First-principles data

- perovskite YGaO3 in Pnma, (100) surface, 11.1 Å film: HSE06 hybrid DFT surface energy 1.3 J/m²
- hcp Sn in P63/mmc, (0001) surface, 5.3 Å film: DFT (PBEsol) surface energy 0.3 J/m²; vs measured: Sn (phase not stated): mean surface energy = 0.68 J/m² (at melting point)
- orthorhombic Al1 Bi1 O4 (1 0 0) in Cmmm, 13.0 Å thick film: r2SCAN meta-GGA surface energy 1.7 J/m²
- hexagonal Ca1 Pt4 Sn2 Y1 (11-20) in P-6m2, 11.3 Å thick film: HSE06 hybrid DFT (remark: doubtful: it includes the strain energy of another functional's geometry) surface energy 1.2 J/m²
- tetragonal Au5 Cu3 (1 1 0) in P4/mmm, 6.0 Å thick film: DFT (PBEsol) surface energy 1.4 J/m²
- NiAu2Zn3 in P4/mmm, (101) surface, 8.6 Å film: DFT-LDA (remark: doubtful: it includes the strain energy of another functional's geometry) surface energy 1.5 J/m²
- tetragonal zircon BiVO4 (1 0 0) in I41/amd, 11.0 Å thick film: HISS+SOC (remark: doubtful: it includes the strain energy of another functional's geometry) surface energy 0.3 J/m²
- tetragonal Al1 Cu2 Ni1 (1 0 0) in I4/mmm, 7.0 Å thick film: HSE06 hybrid DFT (remark: doubtful: it includes the strain energy of another functional's geometry) surface energy 1.7 J/m²